Computed values

## adsorbate-free Au(111) surface, ordered monolayer of the sulfonic acid C12H26O3S (R-SO3H → RSO3* + ½ H2, R = dodecyl), 2-molecule cell, 3.92 molecules/nm²
BEEF-vdW on rev-vdW-DF2 geometries results
remark: not checked against measurements; without the herringbone reconstruction
reaction energy per molecule relative to the uncoated surface and gas-phase molecules (negative = favorable): -0.46 eV
bare-substrate work function: 5.39 eV

## clean monoclinic HfO₂(001) surface, Si atom (in F3Si; bonded to 3 F, and to O of the surface) of reacted SiF4 (split into F3Si (on Hf and O) and F (on Hf)), adsorption density 0.95 nm⁻²
HSE06 ΔSCF on r2SCAN+rVV10 geometries results
remark: not checked against measurements; the surface is metastable, as it has a lower form; other products may be lower
Si 2p3/2 XPS peak shift in binding energy, referenced to Si with 4 bonded F neighbours in SiF₄ vapour: -1.52 eV

## the reaction ZrCpCl3* + H* → ZrCpCl2* + HCl* on Si-terminated ZrSi2(021) (axes c < a < b)
RPBE//rev-vdW-DF2 results
remark: this method puts whole depositions too far uphill
ΔE of reaction with adsorbates at infinite separation: 1.03 eV

## single In atom on unsupported monolayer hexagonal BN with one B vacancy at 2% equibiaxial tensile strain
rev-vdW-DF2 on r2SCAN+rVV10 geometries results
remark: the same calculation in r2SCAN+rVV10 missed its lab check
energy at the most stable site relative to an adatom on the pristine sheet: -5.53 eV
energy difference between the penetration transition state and an adatom on the pristine sheet, positive if the transition state is higher: -4.69 eV

## AlN, interstitial N next to B incorporated on the Al sublattice, charge 0, spin 1/2, about Cs symmetry, nucleus: N with 1 N at 1.36 Å, 1 B at 1.51 Å and 3 Al at 2.07 to 2.29 Å, part of the defect and with the most spin
r2SCAN on HSE06 geometries results
¹⁴N nuclear quadrupole coupling constant: -4.79 MHz
spin density integrated over the atom's Voronoi cell: 0.572 electrons

## OH-terminated α-cristobalite SiO₂(101), 4.9 single SiOH/nm², reaction O-WCl4* + BH3 → O-WHCl3* + BH2Cl (ligand swap with a co-reactant; following O-H* + WCl5 → O-WCl4* + HCl; the grafted W is bonded to one O and one OH of the surface), 1.63 nm² surface cell
transition-state theory on r2SCAN+rVV10 results
remark: not checked against measurements; a lower path may exist; the products lie above the transition state
log10 of the rate coefficient in s⁻¹ for crossing the barrier out of the adsorbed state at 100 °C: 3.7
log10 of the rate coefficient in s⁻¹ for crossing the barrier out of the adsorbed state at 200 °C: 6.0
log10 of the rate coefficient in s⁻¹ for crossing the barrier out of the adsorbed state at 300 °C: 7.5
log10 of the rate coefficient in s⁻¹ for crossing the barrier out of the adsorbed state at 400 °C: 8.5

## C in Fd-3m, Mg on C's site next to interstitial H, charge -1, Cs symmetry, local vibrational mode: the 4th highest of 4, mostly of atoms other than the defect's H and Mg
r²SCAN results
remark: may depend on the cell's size and k-points
kinetic energy fraction of the mode localized on the smaller contributor of the 2 C neighbors at 1.78 Å from the defect Mg: 0.03
squared amplitude of the normalized mass-weighted eigenvector on a C atom 2.28 Å from the defect Mg: 0.02

## Ga₂O₃ in the amorphous phase, O atom (bonded to 3 Ga; 3.25 Å from the defect) at interstitial H (charge +1; as a hydroxyl; nearest metals Ga at 2.4 Å, Ga at 2.5 Å, Ga at 2.8 Å, Ga at 3.0 Å and Ga at 3.1 Å)
r²SCAN results
remark: such values missed their lab check; a learned potential made the glass; includes a lasting rearrangement of the glass
¹⁷O NMR quadrupolar coupling parameter C_Q: 5.55 MHz
quadrupolar asymmetry: 0.50

## bare α-Al2O3(0001), reaction SiCl4 → SiCl3* + Cl* (dissociative adsorption), 1.37 nm² supercell
transition-state theory on r2SCAN+rVV10 results
remark: this method missed its lab check on barriers
log10 of the reaction rate per free site (s⁻¹) from the gas phase at 1 Torr and 100 °C: -0.1
log10 of the reaction rate per free site (s⁻¹) from the gas phase at 1 Torr and 200 °C: 0.1
log10 of the reaction rate per free site (s⁻¹) from the gas phase at 1 Torr and 300 °C: 0.3
log10 of the reaction rate per free site (s⁻¹) from the gas phase at 1 Torr and 400 °C: 0.5
common logarithm of the rate coefficient in s⁻¹ for reaction from the adsorbed state at T = 100 °C: 2.4
common logarithm of the rate coefficient in s⁻¹ for reaction from the adsorbed state at T = 200 °C: 4.5

## gas-phase silylation Ni(tmeda)Cl2 + SiH4 → Ni(tmeda)(SiH3)Cl + HCl, tmeda: tetramethylethylenediamine
transition-state theory with Eckart tunneling on PW6B95-D3(BJ)//ωB97X-D3(BJ) results
remark: not checked against measurements; needs a change of spin, so may be far slower
base-10 logarithm of the bimolecular rate constant in cm³ molecule⁻¹ s⁻¹ for the triplet path at 100 °C in the high-pressure limit: -33.9
base-10 logarithm of the bimolecular rate constant in cm³ molecule⁻¹ s⁻¹ for the triplet path at 200 °C in the high-pressure limit: -29.6
base-10 logarithm of the bimolecular rate constant in cm³ molecule⁻¹ s⁻¹ for the triplet path at 300 °C in the high-pressure limit: -26.7
base-10 logarithm of the bimolecular rate constant in cm³ molecule⁻¹ s⁻¹ for the triplet path at 400 °C in the high-pressure limit: -24.6

## MoC in No. 187, vacancy-assisted Cr migration, Mo-site substitutional–vacancy pair, vacancy also on the Mo site
optB86b-vdW on r2SCAN geometries results
remark: the same calculation in r2SCAN missed its lab check
activation energy for diffusion with a frozen-in vacancy concentration: 3.03 eV

## reaction SiH3Cl* → SiH2Cl* + H* on Si-terminated PtSi(011) (axes b < a < c) precovered with 3.8 CH2CHCH2 per nm², surface cell area 1.58 nm²
harmonic transition-state theory on rev-vdW-DF2 results
remark: this method missed its lab check on clean surfaces' barriers
decadic logarithm of the forward rate coefficient in s⁻¹ at 200 °C: 3.6
decadic logarithm of the forward rate coefficient in s⁻¹ at 300 °C: 4.9
decadic logarithm of the forward rate coefficient in s⁻¹ at 400 °C: 5.9
base-10 logarithm of the per-site reverse rate constant in s⁻¹ at 300 °C and unit coverages: 2.0
log10(reaction probability per collision from the gas) at 300 °C, site blocking by the layer ignored: -7.2

## α-quartz GeO₂, Pt incorporated on the Ge sublattice
r2SCAN with HSE06 band edges results
remark: spin-orbit coupling matters here, and is left out; less sure for a partly filled d or f shell; the host's gap may be too narrow
transition level ε(2+/+) measured from the VBM: 1.08 eV
transition level ε(2+/+) measured down from the CBM: 4.40 eV
transition level ε(+/0) measured from the VBM: 2.06 eV
transition level ε(+/0) measured down from the CBM: 3.43 eV
transition level ε(0/−) measured from the VBM: 3.66 eV
transition level ε(0/−) measured down from the CBM: 1.83 eV

## amorphous In-Ga-Zn oxide (In:Ga:Zn = 3:2:1), O atom (bonded to 3 In and 1 Ga; 3.56 Å from the defect) at an O vacancy holding two H (charge +2; as one H on metal and a hydroxyl; the missing O was bonded to 3 In and 1 Ga; nearest metals In at 2.1 Å, In at 2.2 Å, Ga at 2.4 Å, In at 2.4 Å and Ga at 3.7 Å)
HSE06 on r2SCAN geometries results
remark: such values missed their lab check; a learned potential made the glass
¹⁷O NMR quadrupolar coupling parameter C_Q: 4.82 MHz

## tungsten at the Σ3 (111)[1-10] symmetric tilt grain boundary in fcc iridium, Γ = 1/0.77 atoms/nm²
RPBE results
remark: only its sign in r2SCAN was checked against measurements
Rice-Wang change in cleavage work per impurity atom (negative when embrittling), impurity at its minimum-energy site on either cleaved surface: -0.25 eV

## dissociation of adsorbed HCOOH into adsorbed COOH and H on CH₃-precovered Ru(0001) (5.9 CH₃ per nm²), surface cell area 1.02 nm²
RPBE//rev-vdW-DF2 results
reaction barrier measured from the adsorbed reactant: 0.73 eV
transition-state energy relative to the separately adsorbed products: 1.45 eV
transition-state destabilization relative to the clean surface, both energies referenced to the gas (positive = less stable): 0.40 eV

## amorphous In-Ga-Zn oxide (In:Ga:Zn = 1:3:6), O atom (bonded to 4 Zn at 1.95 to 2.11 Å), defect-free, quenched sample 6
LAK on r2SCAN geometries results
remark: such values missed their lab check; a learned potential made the glass
¹⁷O NMR quadrupolar coupling parameter C_Q: 3.33 MHz

## anatase (TiO₂), interstitial Ag diffusion, path: the lowest for long-range travel, charge +1
r²SCAN results
remark: not checked against measurements
activation energy for migration under hydrostatic strain, volume change -1.5%: 0.921 eV
activation energy for migration under hydrostatic strain, volume change +1.5%: 0.733 eV
migration energy at -2% biaxial strain in the (001) plane: 0.709 eV
migration energy at +2% biaxial strain in the (001) plane: 0.860 eV
lowest migration barrier over all orientations with uniaxial stress along [100] giving -1% strain: 0.700 eV
lowest migration barrier over all orientations with uniaxial stress along [100] giving +1% strain: 0.732 eV

## amorphous In-Zn-O with In:Zn = 1:3, O atom (neighbours Zn at 2.05 Å (which has 4 O), In at 2.07 Å (5 O), In at 2.15 Å (5 O), In at 2.39 Å (5 O); 3.62 Å from the defect) at an O vacancy holding one H (charge -1; as H on metal; the missing O was bonded to 2 In and 2 Zn; nearest metals Zn at 1.9 Å, In at 1.9 Å, Zn at 2.1 Å, In at 2.4 Å and Zn at 2.7 Å)
r²SCAN results
remark: not checked against measurements; a learned potential made the glass; it may ionize in a larger cell; metals trap two of the electrons, and in HSE06 such forms are almost never as stable as charge +1; without the cell's charged background, about 0.2 eV higher per unit of positive charge; with the core hole its sign may differ
ΔE_B(O 1s, initial state) with respect to the pristine-film O average: 0.25 eV
initial-state O 1s core-level shift (CLS) from the same atom's binding energy in the pristine structure: -0.45 eV

## monoclinic ZrO₂, Ta incorporated on the Zr sublattice next to Mg incorporated on the Zr sublattice, charge -2, spin 1/2, about C1 symmetry, nucleus: Zr with 7 O at 1.98 to 2.37 Å, 3.87 Å from the atom with the most spin
HSE results
spin density integrated over the atom's Voronoi cell: 0.030 electrons
net s-electron spin within the atom's projector augmented-wave sphere: 0.003 electrons
d-orbital spin population in the atom's PAW sphere: 0.024 electrons

## Al(CH₃)₂Cl* dissociation to Al(CH₃)₂* and Cl* on the Al/Co-terminated CoAl(110) surface at a preadsorbed Al coverage of 14.3 nm⁻², surface cell area 0.91 nm²
optB88-vdW//rev-vdW-DF2 results
remark: the same calculation in rev-vdW-DF2 missed its lab check on clean surfaces' barriers; further bonds break past the saddle
apparent activation energy relative to the gas-phase reactant: -1.44 eV

## WC in P-6m2, Ir migration by the interstitial mechanism
r²SCAN results
Q_B(Ir, TS) from Bader charge analysis: -0.71 e
μ(Ir) at the transition state: 0 μB
V_rel (saddle point): 20.5 Å^3
minimum Ir-C distance at the transition state: 2.00 Å
minimum Ir-W distance at the transition state: 2.31 Å

## rutile SnO₂ in No. 136, H interstitial next to Zn incorporated on the Sn sublattice, charge 0, spin 1/2, about C1 symmetry, nucleus: Sn with 6 O at 2.01 to 2.15 Å, 2.15 Å from the atom with the most spin
DD-PBE0 on HSE06 geometries results
remark: the isotropic part lacks core polarization
¹¹⁹Sn isotropic hyperfine parameter: 142 MHz
axial component b of the tin-119 hyperfine tensor (A∥ = A_iso + 2b): 5.58 MHz

## a bilayer of SnSSe (Se-Sn-S from the bottom) on ZrS2 with its upper layer shifted 1/6 of the cell's long diagonal from AbC CaB stacking, sites lettered from the bottom, anions in capitals, strained to a common lattice, AbC AbC is at 1/3
r2SCAN+rVV10 results
remark: not checked against measurements
energy difference ΔE from the AbC AbC configuration: 43.99 meV per unit cell
d_int (distance between the layers' facing atomic planes): 3.427 Å
electrostatic potential of the top vacuum region relative to the bottom one: -211.6 mV

## Si, N interstitial next to a Bi substitutional, total magnetization (μB): 0 for q = +2, 1 for q = +1
DD-r2SCAN results
remark: such barriers missed their lab check, and real ones can be far lower
hole capture barrier E_b (classical, CCD, initial charge state q = +1): 0.01 eV
ΔE_b for h⁺ capture (Marcus), initial charge state +1: 0.01 eV

## half a monolayer of O in threefold-hollow sites on W(110), 2×1, band of the C-H stretch of CH3 bonded to N (mixed with the symmetric C-H stretch of CH3 bonded to Si; the higher in wavenumber of 2 such; one mode per cell) at the reacting site after the step SiMe3(NMe2) → SiMe3* + NMe2*, cell area 1.1 nm²
r2SCAN+rVV10 results
remark: not checked against measurements; the product may have lower forms
IR intensity per cell from the dynamic dipole normal to the surface: 15 km/mol

## GaN, Ir interstitial, charge 0, spin 1/2, about Cs symmetry, nucleus: Ir with 3 N at 1.99 to 2.44 Å and 5 Ga at 2.21 to 2.58 Å, part of the defect and with the most spin
HSE results
remark: transition-metal guests' couplings missed their lab check; much of the isotropic part may be the PAW potential's error; the PAW potential made test molecules' isotropic parts too large; the orbital term is left out, and may be large; the isotropic part lacks core polarization; in a test radical the isotropic part was over 25% off the all-electron value
Fermi contact hyperfine coupling of ¹⁹³Ir: -58.8 MHz

## c-BN, Si incorporated on the B sublattice next to C incorporated on the B sublattice, most stable configuration of each charge state
HSE results
remark: the pair may not be bound; not checked against measurements
formation energy change ΔE_form at the VBM for defect charge +2 and a -1.5% hydrostatic change in cell volume: 230 meV
formation energy change ΔE_form at the VBM for defect charge +2 and a +1.5% hydrostatic change in cell volume: -222 meV
formation energy relative to the unstrained crystal at -2% biaxial strain in the (001) plane, most stable orientation, defect charge +2, Fermi energy at the valence band edge: 679 meV
formation energy relative to the unstrained crystal at +2% biaxial strain in the (001) plane, most stable orientation, defect charge +2, Fermi energy at the valence band edge: -116 meV
E_form(ε = -1%) − E_form(ε = 0), uniaxial σ ∥ [110], q = +2, E_F = E_V, lowest-energy orientation: 219 meV
E_form(ε = +1%) − E_form(ε = 0), uniaxial σ ∥ [110], q = +2, E_F = E_V, lowest-energy orientation: -31 meV

## an adatom of Br on free-standing monolayer 2H-MoSe2
dielectric-dependent range-separated hybrid r2SCAN results
upper end of the range of stable charges: 1 e
minimum stable defect charge q_min: -1 e

## 4H-SiC(0001), with one H on each top Si atom, etch step (*C)3Si• + CCl4(g) → (*C)3SiCl + CCl3(g) (the dangling bond taking Cl from CCl4), 0.98 nm² cell
HSE06-D3(BJ)//r2SCAN+rVV10 with a CCSD(T) cluster correction results
remark: this method missed its lab check on barriers; no saddle was found; on the hexagonally stacked one of this polytype's two terraces; semilocal DFT tends to lower or remove radicals' barriers
effective activation energy E_a,eff (largest rise from any state to any subsequent state, desorption included): 0.35 eV

## gas-phase abstraction Cu(Me-amd) + O → Cu(CH₃NC(CH₂)NCH₃) + OH, Me-amd: N,N'-dimethylacetamidinate
r2SCAN-D4//ωB97X-D3(BJ) results
remark: the same calculation in ωB97M-V missed its lab check on activation energies; the saddle lies below the separated products
enthalpy barrier at 298 K with respect to the free reactants on the triplet potential energy surface: -217.7 kJ/mol

## thermal Co ALD on Co(0001) using Co(Me-amd)2 followed by HCOOH, doses: 10 Pa for 2 s then 100 Pa for 10 s, with 5 s purges, Me-amd: N,N'-dimethylacetamidinate
a mean-field microkinetic model on r2SCAN+rVV10//rev-vdW-DF2 (worse than guessing on published processes) results
remark: this model missed its lab check; the model has no sink for the precursor's carbon, so any that stays limits growth; the precursor may be bound too weakly, as this method favours another spin; saturation is unsure, as dense layers rebuild the surface; self-limited growth, with solid C favoured
net Co deposition per ALD cycle at 100 °C: 0.17 atoms/nm²
net Co deposition per ALD cycle at 300 °C: 0.65 atoms/nm²
net Co deposition per ALD cycle at 400 °C: 2.2 atoms/nm²